How well do first-principles methods describe RhAs2 (P21/c)?

### Density
| source | value | notes |
|---|---|---|
| GGA-PBE | 7.85 g/cm³ | calculated |
| GGA-PBEsol | 8.108 g/cm³ | calculated |
| HSE | 8.17 g/cm³ | calculated |
| r²SCANh | 8.11 g/cm³ | calculated |
| r²SCAN | 8.01 g/cm³ | calculated |
| vdW-DF-cx | 8.1 g/cm³ | calculated |
| r²SCAN+rVV10 | 8.09 g/cm³ | calculated |
| lab | 8.15 g/cm³ | arsenopyrite, 298 K |
| lab | 8.127 g/cm³ | arsenopyrite, 298 K |

### Band gap
| source | value | notes |
|---|---|---|
| r²SCAN | 0.43 eV | calculated |
| LDA | 0.32 eV | calculated |
| MS2 | 0.46 eV | calculated |
| TASK | 0.46 eV | calculated |
| HSEsol | 0.72 eV | calculated |
| r²SCANh | 0.81 eV | calculated |
| GW (G0W0@HSE06) | 1.05 eV | calculated |
| GGA-PBEsol | 0.27 eV | calculated |
| GGA-PBE | 0.23 eV | calculated |
| evGW0@r²SCAN | 0.91 eV | calculated |
| HSE | 0.73 eV | calculated |
| r²SCAN+rVV10 | 0.43 eV | calculated |
| PBEsol+DMFT | 0.32 eV | calculated |
| mBJ | 0.41 eV | calculated |
| lab | 1.15 eV | optical gap, 300 K, direct |